Compound	Space group	Method	Result
tetragonal BMg₂Pt₂Rh₄	I4/mmm	r2SCAN meta-GGA	field gradient Vzz (Mg) -0.10 ×10²¹ V/m²; field gradient's asymmetry (Mg) 0.00; quadrupole coupling size (Mg) 0.497 MHz; highest NQR line (Mg) 0.149 MHz; field gradient Vzz (Rh) -3.58 ×10²¹ V/m²; field gradient's asymmetry (Rh) 0.57
GdRuIrGe2	I-4m2	r2SCAN meta-GGA	states at Fermi level with spin-orbit coupling 0.34 per eV per atom
orthorhombic MnNaPaSe₄	Imma	r2SCAN+rVV10	magnetic moment 0.00 μB/atom
orthorhombic Ge₂NiP₃	Imm2	r2SCAN meta-GGA	volume 18.4 Å³/atom
monoclinic K₃O₈TiV₂	C2/m	r2SCAN+U	magnetic moment 0.00 μB/atom
monoclinic CoF₄Tl	C2/c	r2SCAN+U	sizes of spin moments (with spin-orbit coupling, Co) 3.08 μB
monoclinic Al₃Si₉Ti₂₀	Pm	r2SCAN meta-GGA	nearest neighbours (Ti–Ti) 2.52 Å; nearest neighbours (Ti–Si) 2.54 Å; nearest neighbours (Ti–Al) 2.61 Å
Mg2Pd8Sb	C2/m	r2SCAN meta-GGA	interband ε2 (0.5 eV) 98; interband ε2 (0.75 eV) 50; interband ε2 (1 eV) 34; interband ε2 (1.25 eV) 25; interband ε2 (1.5 eV) 23; interband ε2 (2 eV) 17
orthorhombic palladium ditelluride (PdTe₂)	Pnma	r2SCAN+rVV10	absorption of a small sphere in water (400 to 700 nm) 16 μm²/μm³; absorption of a small sphere in water (700 to 1350 nm) 3.6 μm²/μm³
tetragonal IrRh₃Sb₄Sr₂	P4̄m2	r2SCAN meta-GGA	density 8.75 g/cm³
orthorhombic NdPdSn	Pnma	r2SCAN meta-GGA	reflectance (450 nm) 39 %; reflectance (550 nm) 42 %; reflectance (633 nm) 44 %; reflectance (650 nm) 44 %
Y3Pt2AuZn3	P-62m	r2SCAN meta-GGA	volume 19.8 Å³/atom
monoclinic BF₄Sn	P2₁/c	r2SCAN meta-GGA	states at the Fermi level per eV per atom of its element (Sn 5s) 0.002; states at the Fermi level per eV per atom of its element (Sn 5p) 0.055; states at the Fermi level per eV per atom of its element (B 2p) 0.00; states at the Fermi level per eV per atom of its element (F 2p) 0.001
monoclinic Br₆GaNa₂Tl₃	C2/m	r2SCAN+rVV10 shifted to the HSE06 gap	theoretical onset above band gap 0.10 eV; onset of direct absorption at 10 per μm 3.73 eV; direct absorption at 589 nm 0.00 per μm; efficiency of an ideal solar cell 0.5 μm thick by direct absorption 7.6 %
orthorhombic CsF₆Mn₂	Imma	HSE06 hybrid DFT	theoretical least direct gap 1.12 eV
monoclinic CoFeGeSi	P2₁	r2SCAN meta-GGA	nearest neighbours (Fe–Si) 2.29 Å; nearest neighbours (Co–Ge) 2.33 Å; nearest neighbours (Co–Si) 2.33 Å